Calculated properties

As measured, AlAs (zincblende, F-43m) has an electron affinity of 3.5 eV (298 K). With MS2, we obtain for WZ AlAs (112̄0) (film 12.1 angstroms in thickness) an electron affinity of 3.77 eV.

Calculations on the (100) surface of LaCu2Ge2 [I4/mmm] (6.4 Å film) with PBE yield a work function Φ of 3.91 eV.

With r²SCAN, we obtain for the (100) surface of TiCoNiSi6 [I4mm] (7.2 Å film) a near-Fermi-level density of states (DOS, window half-width ≈ 0.2 eV) of 0.348 states/eV per atom.

Calculations on a neutral Li interstitial in Hf₃ZrO₈ [I4̄2m] (supercell size: 24 atoms, reference: pure elements) with MACE-MPA-0+D3(BJ) (machine-learned potential) yield a formation enthalpy of 0.50 eV.

With r²SCAN, we obtain for B31 MnP (001) (film 11.7 angstroms in thickness) a near-Fermi-level density of states (DOS, window half-width ≈ 0.2 eV) of 0.597 states/eV per atom, a spin polarization near EF of -27.83 % and a maximum atom-resolved spin moment of 3.082 μ_B.

With rev-vdW-DF2, we obtain for InGa5Te6 [Cm] an average volume per atom of 31.3 Å³ per atom.

Calculations on a neutral vacant C site in Si₄CGe₃ [Amm2] (32-site supercell) with GFN1-xTB (tight binding) yield a near-Fermi-level density of states (DOS, window half-width ≈ 0.4 eV) of 0.316 states/eV per atom.

Calculations on a (100)-oriented film of GeTe (~12 Å thick, outermost Ge replaced by Pb) with revPBE yield a computed bandgap of 0.00 eV.

With r²SCAN, we obtain for SnGe₄C [P3m1] a computed bandgap of 0.00 eV.

Calculations on Hg₄CdSeTe₄ (112̄0) [R3m] (film 9.1 angstroms in thickness) with r2SCAN+rVV10 (remark: doubtful: it includes the strain energy of another functional's geometry) yield a surface energy γ of 0.25 J/m2.

With PBE+D3(BJ), we obtain for a two-dimensional structure of PdPtCl₄ [Pc] (1 monolayer) (remark: doubtful) an electron affinity of 5.06 eV.

Calculations on wurtzite AlP (101̄0) [P6₃mc] (film 10.0 angstroms in thickness) with HSE06@PBE yield an electron affinity of 3.52 eV.